{"compound": "Pb8Ge7RuF48", "space_group": "#2", "method": "PBE0", "remark": "the magnetic order is undecided", "magnetic moment [Bohr magnetons per atom]": 0.03}